Computed values

r2SCAN+rVV10 predicts that tricarbonyl(cycloheptatriene)molybdenum adsorbed on a full inhibitor layer of ethanol (bound by EtOH → C2H5O* + ½ H2; 6.7 per nm²) on clean W(110) (simulation cell cross-section 1.48 nm²) has a nearest molecule-to-inhibitor H-H distance of 2.18 Å, a height of the precursor Mo atom above the topmost heavy atom of the undisturbed layer of 3.1 Å and a Q_Bader(adsorbate) of -0.13 e. r2SCAN+rVV10 predicts that bis(ethylcyclopentadienyl)ruthenium adsorbed on a full inhibitor layer of diethyl disulfide (bound by Et2S2 → 2 C2H5S*; 2.8 per nm²), less one molecule per cell, on pristine (100) surface of TiN (simulation cell cross-section 1.78 nm²) has a nearest molecule-to-inhibitor H-H distance of 2.11 Å, a height of the precursor Ru atom above the topmost heavy atom of the undisturbed layer of 1.6 Å and a Q_Bader(adsorbate) of 0.00 e. r2SCAN+rVV10 predicts that bis(ethylcyclopentadienyl)ruthenium adsorbed on a full inhibitor layer of butyl(dimethylamino)dimethylsilane (bound by SiMe2(nBu)(NMe2) → SiC8H20N* + ½ H2; 1.3 per nm²) on clean Cu(111) (simulation cell cross-section 1.48 nm²) has a nearest molecule-to-inhibitor H-H distance of 2.16 Å, a height of the precursor Ru atom above the topmost heavy atom of the undisturbed layer of 0.9 Å and a Q_Bader(adsorbate) of -0.02 e. r2SCAN+rVV10 gives (cyclopentadienyl)tris(dimethylamido)hafnium adsorbed on a full inhibitor layer of 1-hexyne (bound by BuCCH + OH* → C6H9* + H2O; 5.0 per nm²) on amorphous HfO2 with 6.7×10¹⁴ OH/cm² (simulation cell cross-section 1.19 nm²) (remark: one patch of a glass that a learned potential made) a nearest molecule-to-inhibitor H-H distance of 2.18 Å, a height of the precursor Hf atom above the topmost heavy atom of the undisturbed layer of 0.7 Å and a Q_Bader(adsorbate) of 0.01 e.